Within r2SCAN meta-GGA, WMo5Rh6 (Cmmm) is found to have a states at the Fermi level per eV per atom of its element (W 5d) of 0.45, a states at the Fermi level per eV per atom of its element (Mo 4d) of 0.55 and a states at the Fermi level per eV per atom of its element (Rh 4d) of 0.31.

Within r2SCAN+rVV10, Cd5GeCl12 (C2/m, #12) is found to have an electron mass within layers of 0.49 m_e, an electron density of states mass of 0.56 m_e, an effective density of conduction states at 300 K of 1e+19 per cm³, a distance to the next conduction band of 0.61 eV, a hole mass of 6.6 m_e and a hole mass within layers of 5.6 m_e.

Within r2SCAN meta-GGA, Ag5In2F12 (C2/m, #12) is found to have a field gradient Vzz (In) of 10.1 ×10²¹ V/m², a field gradient's asymmetry (In) of 0.61, a quadrupole coupling size (In) of 188 MHz and a highest NQR line (In) of 30.4 MHz.

Y2Rh2Cu (C2/c) was studied in r2SCAN meta-GGA, where its electrons per atom (filled shells, Y 4d) equals 2.0, its band centre from the Fermi level (filled shells, Y 4d) equals -2.40 eV, its electrons per atom (filled shells, Rh 4d) equals 8.5, its band centre from the Fermi level (filled shells, Rh 4d) equals -2.32 eV, its electrons per atom (filled shells, Cu 3d) equals 9.7 and its band centre from the Fermi level (filled shells, Cu 3d) equals -2.86 eV.

Within r2SCAN meta-GGA, HfZrSi2O8 (I-4m2, #119) is found to have a gap slope with pressure of 26.3 meV/GPa, a calculated gap slope with log volume of -6.04 eV, a calculated least direct gap slope with log volume of -7.48 eV and a hydrostatic bulk modulus of 229 GPa.

YCo2SiB (I4mm, #107) was studied in r2SCAN meta-GGA, where its electrons per atom (filled shells, B 2p) equals 2.6 and its band centre from the Fermi level (filled shells, B 2p) equals -3.36 eV.

HfCo5Al4 (P4/mmm) was studied in r2SCAN meta-GGA, where its mean Bader charge (Hf) equals 1.33 e, its mean Bader charge (Co) equals -1.77 e and its mean Bader charge (Al) equals 1.88 e.

Within HSE06 hybrid DFT, Ag2ZrTi2S6 (P-31m, #162) is found to have a calculated band gap of 0.83 eV.